DFT results

- 4H-CSi, titanium in an interstitial position (Ti<sub>i</sub>): HSE06 (remark: a lower state may be missing; less sure for a partly filled d or f shell; a charge may not be stable; the host's gap may be too narrow; this method missed its lab check) transition level ε(3+/4+) measured from the VBM 0.22 eV, transition level ε(3+/4+) measured down from the CBM 2.92 eV
- HfO<sub>4</sub>Zr (No. 65), substitutional phosphorus on the oxygen site (P<sub>O</sub>), on the 4g site with 1 Hf + 2 Zr neighbours at a mean 2.10 Å: HSE06 (remark: an unsure finite-size correction; the host's gap may be too narrow; not checked against measurements) transition level ε(3+/5+) measured from the VBM 3.11 eV, transition level ε(3+/5+) measured down from the CBM 2.21 eV
- free-standing 2H-MoS<sub>2</sub> monolayer with Ga at the Mo site: dielectric-dependent range-separated hybrid r2SCAN (remark: such values missed their lab check) transition level ε(2−/1−) measured from the VBM 2.50 eV, transition level ε(2−/1−) measured down from the CBM 0.26 eV, Fermi-level position of the -1/-2 charge-state transition, with the vacuum level as zero -4.16 eV
- monoclinic O<sub>2</sub>Zr, hydrogen in an interstitial position next to substitutional chlorine on the oxygen site (H<sub>i</sub>–Cl<sub>O</sub>), in its lowest form at each charge: r2SCAN (remark: not checked against measurements) transition level ε(0/2+) measured from the VBM 3.05 eV, pressure coefficient of the (+2/0) transition level relative to the valence band maximum 10 meV/GPa, pressure coefficient of the (+2/0) transition level relative to the conduction band, as depth below the CBM -9 meV/GPa
- beta-N<sub>4</sub>Si<sub>3</sub>, nitrogen vacancy next to substitutional germanium on the silicon site (V<sub>N</sub>–Ge<sub>Si</sub>), on the N site with 3 Si neighbours at a mean 1.74 Å, net spin 0 μB at charge +1 and 1 μB at charge 0, in a metastable form at charge 0: HISS (remark: this method missed its lab check) transition level ε(0/1+) measured from the VBM 4.03 eV, transition level ε(0/1+) measured down from the CBM 2.60 eV
- zinc-blende AsGa (No. 216), substitutional ruthenium on the gallium site (Ru<sub>Ga</sub>), net spin 1 μB at charge 0 and 2 μB at charge -1: r2SCAN (remark: the spin is unsure; this method missed its lab check) transition level ε(1−/0) measured from the VBM 0.94 eV, transition level ε(1−/0) measured down from the CBM 0.01 eV
- an adatom of Ni on free-standing monolayer 2H-MoSe2: r2SCAN+rVV10 (remark: such values missed their lab check) transition level ε(0/1+) measured from the VBM -0.04 eV, transition level ε(0/1+) measured down from the CBM 1.61 eV, Fermi-level position of the +1/0 charge-state transition, with the vacuum level as zero -5.62 eV
- monoclinic HfO2 (P21/c), Lu on Hf's site, net spin 1 μB at charge 0 and 0 μB at charge -1: DD-r2SCAN (remark: the same atoms are lower as another defect; the host itself traps this carrier about as well) transition level ε(1−/0) measured from the VBM 0.99 eV, transition level ε(1−/0) measured down from the CBM 5.59 eV
- rutile MgF2 (P42/mnm), interstitial Zn: r2SCAN with HSE06 band edges (remark: a lower state may be missing; the guest may have taken a host atom's site; an unsure finite-size correction; the host's gap may be too narrow) transition level ε(0/2+) measured from the VBM 6.48 eV, transition level ε(0/2+) measured down from the CBM 2.99 eV
- zinc-blende AlAs, magnesium in an interstitial position (Mg<sub>i</sub>): DD-RSH-CAM (remark: a lower state may be missing; the guest may have taken a host atom's site; this method missed its lab check) transition level ε(0/2+) measured from the VBM 1.78 eV, transition level ε(0/2+) measured down from the CBM 0.45 eV
- B adatom on free-standing monolayer 2H-WS<sub>2</sub>: HSE06 (remark: the same atoms are lower as another defect; such values missed their lab check) transition level ε(0/1+) measured from the VBM 1.17 eV, transition level ε(0/1+) measured down from the CBM 1.19 eV, Fermi-level position of the +1/0 charge-state transition, with the vacuum level as zero -4.94 eV, transition level ε(1−/0) measured from the VBM 2.21 eV, transition level ε(1−/0) measured down from the CBM 0.15 eV, Fermi-level position of the 0/-1 charge-state transition, with the vacuum level as zero -3.90 eV
- alpha-quartz SiO2 (P3221), Bi on Si's site, net spin 0 μB at charge +1 and 1 μB at charge 0: HSE06 transition level ε(0/1+) measured from the VBM 2.16 eV, transition level ε(0/1+) measured down from the CBM 5.67 eV
- Pd on Te's site in free-standing monolayer 2H-MoTe2: HSE06 (remark: the defect holds the carrier little better than the perfect sheet does; such values missed their lab check) transition level ε(2−/1−) measured from the VBM 1.89 eV, transition level ε(2−/1−) measured down from the CBM -0.32 eV, Fermi-level position of the -1/-2 charge-state transition, with the vacuum level as zero -3.33 eV
- c-BN, substitutional nickel on the boron site (Ni<sub>B</sub>), in its lowest form at each charge: HSE06 (remark: not checked against measurements) transition level ε(1−/0) measured from the VBM 2.73 eV, pressure coefficient of the (0/-1) transition level relative to the valence band maximum 6 meV/GPa, pressure coefficient of the (0/-1) transition level relative to the conduction band, as depth below the CBM -3 meV/GPa
- α-quartz GeO<sub>2</sub>, substitutional boron on the germanium site (B<sub>Ge</sub>), in its lowest form at each charge: DD-r2SCAN (remark: not checked against measurements) transition level ε(1−/0) measured from the VBM 3.47 eV, pressure coefficient of the (0/-1) transition level relative to the valence band maximum -69 meV/GPa, pressure coefficient of the (0/-1) transition level relative to the conduction band, as depth below the CBM 117 meV/GPa
- zinc-blende TeZn, substitutional tungsten on the zinc site (W<sub>Zn</sub>): r2SCAN+rVV10 with HSE06 band edges (remark: spin-orbit coupling matters here, and is left out; less sure for a partly filled d or f shell) transition level ε(1+/2+) measured from the VBM 0.63 eV, transition level ε(1+/2+) measured down from the CBM 1.69 eV, transition level ε(0/1+) measured from the VBM 1.27 eV, transition level ε(0/1+) measured down from the CBM 1.05 eV, transition level ε(1−/0) measured from the VBM 1.86 eV, transition level ε(1−/0) measured down from the CBM 0.46 eV
- N occupying the oxygen site in amorphous 1:3:2 In-Ga-Zn oxide, at an O site originally bonded to Ga at 1.86 Å, Ga at 1.87 Å, Ga at 2.19 Å, In at 2.30 Å: r2SCAN (remark: a learned potential made the glass; not checked against measurements, and a related check on crystals missed; one site in one model; includes a lasting rearrangement of the glass) transition level ε(1−/1+) measured from the VBM 0.85 eV
- wurtzite OZn, substitutional carbon on the oxygen site (C<sub>O</sub>): G₀W₀@r2SCAN + r2SCAN relaxation energies (remark: an unsure finite-size correction; the host's gap may be too narrow; not converged with the cell's size; not checked against measurements) transition level ε(3+/4+) measured from the VBM 0.72 eV
- Si-I, substitutional tin next to substitutional nitrogen (Sn<sub>Si</sub>–N<sub>Si</sub>), in its lowest form at each charge: r2SCAN transition level ε(1−/0) measured from the VBM 0.70 eV, pressure coefficient of the (0/-1) transition level relative to the valence band maximum -8 meV/GPa, pressure coefficient of the (0/-1) transition level relative to the conduction band, as depth below the CBM -10 meV/GPa
- free-standing ML InSe containing one (O<sub>2</sub>)_Se center: HSE06 (remark: such values missed their lab check) transition level ε(2−/0) measured from the VBM 2.57 eV, transition level ε(2−/0) measured down from the CBM -0.30 eV, Fermi-level position of the 0/-2 charge-state transition, with the vacuum level as zero -3.86 eV
- bixbyite In<sub>2</sub>O<sub>3</sub>, substitutional fluorine on the oxygen site (F<sub>O</sub>): HSE06 + a hydrogenic model with r2SCAN's band mass (remark: the host's gap may be too narrow; this method missed its lab check) transition level ε(0/1+) measured from the VBM 2.58 eV, transition level ε(0/1+) measured down from the CBM 0.03 eV
- wurtzite AlN, substitutional rhenium on the aluminum site (Re<sub>Al</sub>): r2SCAN with HSE06 band edges (remark: spin-orbit coupling matters here, and is left out; less sure for a partly filled d or f shell; the host's gap may be too narrow) transition level ε(2−/1−) measured from the VBM 4.98 eV, transition level ε(2−/1−) measured down from the CBM 0.62 eV
- A-La<sub>2</sub>O<sub>3</sub>, substitutional silicon on the lanthanum site next to substitutional fluorine on the oxygen site (Si<sub>La</sub>–F<sub>O</sub>), in its lowest form at each charge: r2SCAN (remark: its two charges lie on unlike sites or axes; not checked against measurements) transition level ε(0/2+) measured from the VBM 3.87 eV, pressure coefficient of the (+2/0) transition level relative to the valence band maximum 12 meV/GPa, pressure coefficient of the (+2/0) transition level relative to the conduction band, as depth below the CBM -10 meV/GPa
- an extra In atom in borosilicate glass with four B to 15 Si, mean over cells' lowest sites: PBEsol on r2SCAN geometries (remark: not checked against measurements; the glass is a bond-switching model; inside a band) transition level ε(1+/3+) measured from the VBM -0.52 eV